Cu$_{3}$Ni (C2/m), neutral Cu vacancy defect (site 1 of 3), 32 atoms per supercell by optB88-vdW+U → electronic density of states near the Fermi level (within about 0.4 eV) 0.297 states/eV per atom
Al$_{3}$Ga$_{2}$P$_{5}$ (C2), (100) slab, slab thickness = 12.9 Å by PBEsol+D3(BJ) → EA 4.48 eV
Y$_{2}$SbTe (P4/mmm), (110) slab, slab thickness = 18.3 Å by r²SCAN+SOC (remark: doubtful) → electronic density of states near the Fermi level (within about 0.2 eV) 0.346 states/eV per atom
Al2B5N7 (C2), Sn substituting for Al, 1 in 6 by r2SCAN meta-GGA → substitutional energy 8.57 eV
NbZrNO$_{3}$ (P2$_{1}$), (100) slab, slab thickness = 10.0 Å by HSE06 hybrid DFT → EA 3.93 eV
Zn$_{5}$Rh$_{6}$B (Immm), (010) slab, slab thickness = 8.9 Å by HSE06 hybrid DFT (remark: doubtful: it includes the strain energy of another functional's geometry) → surface energy per unit area 1.84 J/m2
Ga$_{2}$Y$_{3}$Ge$_{2}$ (C2/m) by r²SCAN+D3(BJ) → volume per atom 21.8 A^3/atom
PtMg$_{2}$ (I4/mcm), Al-on-Mg substitution, site fraction 1/16 by HSE06 hybrid DFT → electronic density of states near the Fermi level (within about 0.4 eV) 0.281 states/eV per atom